## monoclinic Zr₂GeO₆(311̄) slab (space group C2/c, #15)
r²SCAN results
surface energy: 1.43 J/m2

## tetragonal WCoNi₂ intermetallic (space group I4/mmm, #139)
r²SCAN results
largest atomic moment: 1.11 μB
magnetisation: 0.00 T
size of the spin polarisation at Fermi level: 0.00 %
lead of parallel spins over the best other order: -42 meV per magnetic atom

## monoclinic magnesium scandium indium telluride MgSc₄In₅Te₁₀ (space group C2/m, #12)
r2SCAN+rVV10 results
bulk modulus: 40 GPa

## tetragonal ordered Hf₀.₂Ti₀.₈O₂ (space group P4̄2₁m, #113)
r2SCAN+U results
shear modulus: 116 GPa
Young's modulus: 298 GPa

## cubic lead bismuth telluride Pb₇BiTe₈ (space group Fm3̄m, #225)
r²SCAN results
magnetic moment: 0.00 μB/atom

## triclinic ordered Hf₁.₅Zr₁.₅Mo₂N₃S₄Br₂F (space group P1, #1)
HSE results
calculated band gap: 2.17 eV

## monoclinic TiGe₃O₈ (space group C2/m, #12)
an optimally tuned hybrid with spin-orbit coupling results
calculated band gap: 4.23 eV

## IrSiTe (space group P21/c), (001) surface
r2SCAN+rVV10 results
surface energy: 1.40 J/m2

## rhombohedral HgAsP (space group R3m, #160)
r2SCAN+rVV10 results
formation energy: 0.06 eV/atom

## trigonal BiZnAsO₆(21̄1̄4) slab (space group P3̄1c, #163)
r²SCAN results
surface energy: 0.75 J/m2

## tetragonal silver indium zirconium sulfide AgInZrS₄ (space group P4₁22, #91)
r2SCAN+rVV10 results
volume: 22.4 Å³/atom

## rhombohedral Ta₁₃C₁₂Sb (space group R3̄m, #166)
r²SCAN results
density: 14.15 g/cm³
energy above competing phases: 38 meV/atom
cohesive energy: 8.23 eV/atom
states at Fermi level: 0.31 per eV per atom

## hexagonal platinum arsenide Pt₂As(112̄1) slab (space group P6₃/mmc, #194)
r²SCAN results
surface energy: 1.12 J/m2

## orthorhombic samarium bismuth oxide SmBiO₃ (space group Ibca, #73), non-spin-polarized
r²SCAN results
volume: 16.7 Å³/atom

## monoclinic B₃AsP₂ (space group Cc, #9)
HSE06+D3 results
formation energy: -0.40 eV/atom

## CaPbN2 (space group R-3m)
HSE results
calculated band gap: 1.00 eV

## tetragonal lanthanum orthoarsenate (LaAsO₄) (space group I4₁/amd, #141), ion: H, by: interstitial, directions: 1
a search for hops corrected in HSE06 (with a learned potential, which alone relaxed some or all structures) results
migration barrier for interstitial H along the easiest path, by HSE06: 0.25 eV

## orthorhombic Y₃Pd₃Ga₈ intermetallic (space group Immm, #71), (100) face
r²SCAN results
surface energy: 1.36 J/m2

## rhombohedral uranium(III) nitride (UN) (space group R3̄m, #166)
r²SCAN results
shear modulus: 92 GPa
Young's modulus: 237 GPa
experiment: UN (Fm-3m): shear modulus 97 GPa, Young's modulus 265 GPa

## CsPb3O6 (space group Cmcm)
r²SCAN results
shear modulus: 17 GPa
Young's modulus: 44 GPa

## MgTa2O6 (space group P312)
HSE results
magnetic moment: 0.00 μB/atom

## triclinic Li₄TeO₅ (space group P1̄, #2)
HSE results
calculated least direct gap: 5.13 eV

## tetragonal ordered Sr₀.₂₅Ca₀.₇₅Lu₂O₄ (space group P4̄m2, #115)
r²SCAN results
volume: 15.2 Å³/atom

## hexagonal Nb₃Mo₂Ge₃C(112̄2) slab (space group P6₃/mcm, #193)
r²SCAN results
surface energy: 1.94 J/m2

## PbCl2-type barium dichloride
r2SCAN+rVV10 results
shear modulus: 15 GPa
Young's modulus: 39 GPa

## orthorhombic strontium iridium silicide SrIrSi₄(201) slab (space group Pmma, #51)
GGA-PBEsol results
surface energy: 0.72 J/m2

## orthorhombic rubidium aluminum silicide RbAlSi (space group Pnma, #62), non-spin-polarized
r2SCAN+rVV10 results
formation energy: 0.01 eV/atom

## CuAlSi2P4 (space group I-42m), neutral Cu vacancy
r²SCAN results
change of the net moment by a vacancy: 0.00 μB

## BaAuSi (space group P213)
r²SCAN results
formation energy: -0.70 eV/atom

## tetragonal cesium copper tungsten telluride CsCuWTe₄(100) slab (space group I4̄, #82)
r²SCAN results
ionization potential: 4.82 eV

## W7Rh2Ga (space group P4/mmm)
r²SCAN results
volume: 15.3 Å³/atom

## W8ReAl2Si6 (space group I4mm)
r²SCAN results
formation energy: -0.24 eV/atom